Crystal & Symmetry & Case & Method & Polarization extinction ratio (PER) of the wire grid at 248 nm [dB] & Wire-grid transmittance T at λ = 248 nm [%] \\
\hline
sphalerite ZnTe & - & gap: own, wavelength: 248, period: 100, width: 30, height: 150 & Meep, on r2SCAN with the gap of VASP's r2SCAN & 37.3 & 46 \\
SrBi$_4$Ta$_2$O$_{11}$Te & Pmc2$_1$ & gap: HSE06, wavelength: 248, period: 100, width: 30, height: 150 & Meep, on r2SCAN with the gap of HSE06 & 62.6 & 41 \\
TaNbO$_2$ & R-3m & - & Meep, on r2SCAN & 19.5 & 45 \\
Mn$_5$Ti$_3$Ge$_2$O$_{20}$ & P2/c & - & Meep, on r2SCAN+U with the gap of HSE06 & 44.6 & 37 \\
Hf$_4$AsN$_4$Cl$_2$ & R-3m & gap: HSE06, wavelength: 248, period: 100, width: 30, height: 150 & Meep, on r2SCAN+rVV10 & 40.3 & 42 \\
MgAl$_2$Te$_4$ & I-4 & - & Meep, on r2SCAN+rVV10 with the gap of HSE06 & 45.1 & 33 \\
HfTe$_2$ & R-3m & - & Meep, on r2SCAN+D4 & 35.3 & 43 \\
AuRhO2 & R-3m & - & Meep, on r2SCAN with the gap of HSE06 & 44.2 & 40 \\